Calculated properties

formula  symmetry  case  theory  result
(100) Mg₇InSn₂ surface  No. 139  t_film = 4.8 Å  DFT (r2SCAN)  mean nearest-neighbour (NN) spacing 2.925 Å; film thickness t from the outermost nuclear positions 4.348 Å; separation of the closest pair of atoms 2.894 Å
(110) Ti₂ZnAl surface  No. 123  t_film = 5.9 Å  DFT (r2SCAN)  mean nearest-neighbour (NN) spacing 2.747 Å; film thickness t from the outermost nuclear positions 4.041 Å; separation of the closest pair of atoms 2.689 Å
Zr4GaSnC2  P-6m2  (11-20) surface, 6.6 Å film  DFT (r2SCAN)  mean nearest-neighbour (NN) spacing 2.320 Å; film thickness t from the outermost nuclear positions 4.993 Å; separation of the closest pair of atoms 2.143 Å
GdVO₄  -  (100) slab, approximately 7 Å thick, with S on the outermost O sites  DFT (PBEsol)  mean nearest-neighbour (NN) spacing 1.877 Å; geometric thickness (center to center of the outermost atoms) 7.233 Å; first-neighbor distance from a substitutional site to the film's host atoms 2.097 Å
CoSb₂F₁₂  No. 2  two-dimensional crystal, 2-layer slab  r²SCAN+rVV10  mean nearest-neighbour (NN) spacing 1.905 Å; geometric thickness (center to center of the outermost atoms) 15.45 Å; avg. interlayer spacing 8.133 Å
TiBi₂  -  (101) slab, approximately 9 Å thick, with Sb on the outermost Bi sites  DFT (PBEsol)  mean nearest-neighbour (NN) spacing 2.806 Å; geometric thickness (center to center of the outermost atoms) 7.122 Å; first-neighbor distance from a substitutional site to the film's host atoms 2.772 Å
Nb10C7  C2/m  (010) surface, 15.5 Å film  DFT (PBEsol)  mean nearest-neighbour (NN) spacing 2.117 Å; film thickness t from the outermost nuclear positions 13.85 Å; separation of the closest pair of atoms 2.030 Å
(100) SrAuZn₃ surface  No. 107  t_film = 4.3 Å  DFT (r2SCAN)  mean nearest-neighbour (NN) spacing 2.648 Å; film thickness t from the outermost nuclear positions 2.572 Å; separation of the closest pair of atoms 2.523 Å
(101) Co₂ZnAl₃ surface  No. 123  t_film = 10.9 Å  DFT (PBEsol)  mean nearest-neighbour (NN) spacing 2.429 Å; film thickness t from the outermost nuclear positions 10.28 Å; separation of the closest pair of atoms 2.331 Å
(110) CsIO₃ surface  No. 31  t_film = 15.0 Å  hybrid DFT (HSE06)  mean nearest-neighbour (NN) spacing 2.070 Å; film thickness t from the outermost nuclear positions 15.04 Å; separation of the closest pair of atoms 1.785 Å
RhCu4Zn5  P4/mmm  (110) surface, 4.2 Å film  DFT (r2SCAN)  mean nearest-neighbour (NN) spacing 2.540 Å; film thickness t from the outermost nuclear positions 2.463 Å; separation of the closest pair of atoms 2.528 Å
(110) TaOsSb surface  No. 216  t_film = 8.7 Å  DFT (r2SCAN)  mean nearest-neighbour (NN) spacing 2.584 Å; film thickness t from the outermost nuclear positions 7.056 Å; separation of the closest pair of atoms 2.485 Å
Y5RuAg4  -  (101) film, about 10 Å thick (on the ordered crystal's own axes), with Zn for the outermost Ag  DFT (PBEsol)  mean nearest-neighbour (NN) spacing 2.929 Å; geometric thickness (center to center of the outermost atoms) 9.811 Å; first-neighbor distance from a substitutional site to the film's host atoms 2.925 Å
(001) YGe surface  No. 141  t_film = 16.0 Å  DFT (r2SCAN)  mean nearest-neighbour (NN) spacing 2.883 Å; film thickness t from the outermost nuclear positions 13.60 Å; separation of the closest pair of atoms 2.745 Å
Au₃Ag₄  -  (001) slab, approximately 12 Å thick, with Cd on the outermost Ag sites  DFT (PBEsol)  mean nearest-neighbour (NN) spacing 2.757 Å; geometric thickness (center to center of the outermost atoms) 11.08 Å; first-neighbor distance from a substitutional site to the film's host atoms 2.873 Å
Zr4TiZn  P4/mmm  (110) surface, 8.7 Å film  DFT (r2SCAN)  mean nearest-neighbour (NN) spacing 2.855 Å; film thickness t from the outermost nuclear positions 6.638 Å; separation of the closest pair of atoms 2.836 Å
(100) ThCr2Si2-type TbFe₂Ge₂ surface  No. 139  t_film = 4.0 Å  DFT (PBEsol)  mean nearest-neighbour (NN) spacing 2.415 Å; film thickness t from the outermost nuclear positions 2.902 Å; separation of the closest pair of atoms 2.357 Å
(010) ScBiSe₃ surface  No. 11  t_film = 3.9 Å  hybrid DFT (HSE06)  mean nearest-neighbour (NN) spacing 2.581 Å; film thickness t from the outermost nuclear positions 3.179 Å; separation of the closest pair of atoms 2.524 Å
(112̄0) Ba₂NiGe surface  No. 160  t_film = 8.5 Å  DFT (r2SCAN)  mean nearest-neighbour (NN) spacing 2.747 Å; film thickness t from the outermost nuclear positions 6.781 Å; separation of the closest pair of atoms 2.343 Å
(100) Gd₂CuO₄ surface  No. 139  t_film = 3.9 Å  DFT (PBEsol)  mean nearest-neighbour (NN) spacing 2.030 Å; film thickness t from the outermost nuclear positions 2.041 Å; separation of the closest pair of atoms 1.874 Å
In2Ga3AsSb4  Imm2  (100) surface, 8.7 Å film  DFT (r2SCAN)  mean nearest-neighbour (NN) spacing 2.629 Å; film thickness t from the outermost nuclear positions 7.721 Å; separation of the closest pair of atoms 2.435 Å
MgZn2N2  P-3m1  (11-20) surface, 9.9 Å film  DFT (r2SCAN)  mean nearest-neighbour (NN) spacing 1.932 Å; film thickness t from the outermost nuclear positions 9.145 Å; separation of the closest pair of atoms 1.825 Å
Cu₂CrS₄  No. 111  two-dimensional crystal, 2-layer slab  r²SCAN+rVV10  mean nearest-neighbour (NN) spacing 2.159 Å; geometric thickness (center to center of the outermost atoms) 7.700 Å; avg. interlayer spacing 5.139 Å
Sc4SbTe3  I4/mmm  (100) surface, 8.7 Å film  DFT (r2SCAN)  mean nearest-neighbour (NN) spacing 2.842 Å; film thickness t from the outermost nuclear positions 6.258 Å; separation of the closest pair of atoms 2.725 Å
Mg4La2NiAu  Amm2  (010) surface, 11.0 Å film  DFT (r2SCAN)  mean nearest-neighbour (NN) spacing 2.732 Å; film thickness t from the outermost nuclear positions 8.927 Å; separation of the closest pair of atoms 2.419 Å
Ni₄Zn  -  (110) slab, approximately 12 Å thick, {210} in cubic notation, with copper replacing the outermost nickel  DFT (PBEsol)  mean nearest-neighbour (NN) spacing 2.440 Å; geometric thickness (center to center of the outermost atoms) 10.89 Å; first-neighbor distance from a substitutional site to the film's host atoms 2.435 Å
WMo₂SSe₅  No. 8  two-dimensional crystal, number of layers: 1  HSE06+D3  mean nearest-neighbour (NN) spacing 2.469 Å; geometric thickness (center to center of the outermost atoms) 3.378 Å; lattice parameter along the a axis 3.245 Å; lattice constant b 16.86 Å
ZrAgAl  -  (100) slab, approximately 11 Å thick, with Cu on the outermost Ag sites  DFT (PBEsol)  mean nearest-neighbour (NN) spacing 2.708 Å; geometric thickness (center to center of the outermost atoms) 8.983 Å; first-neighbor distance from a substitutional site to the film's host atoms 2.475 Å
(100) CsCuCoS₂ surface  No. 119  t_film = 5.7 Å  DFT (PBEsol)  mean nearest-neighbour (NN) spacing 2.430 Å; film thickness t from the outermost nuclear positions 4.502 Å; separation of the closest pair of atoms 2.098 Å
(112̄0) SrMnTeO₆ surface  No. 149  t_film = 5.1 Å  hybrid DFT (HSE06)  mean nearest-neighbour (NN) spacing 1.860 Å; film thickness t from the outermost nuclear positions 4.685 Å; separation of the closest pair of atoms 1.644 Å
(100) Sc₂ZrAl₅ surface  No. 139  t_film = 6.1 Å  DFT (r2SCAN)  mean nearest-neighbour (NN) spacing 2.871 Å; film thickness t from the outermost nuclear positions 4.497 Å; separation of the closest pair of atoms 2.815 Å
(010) Y₂RhSi₂ surface  No. 12  t_film = 8.3 Å  DFT (r2SCAN)  mean nearest-neighbour (NN) spacing 2.584 Å; film thickness t from the outermost nuclear positions 6.508 Å; separation of the closest pair of atoms 2.298 Å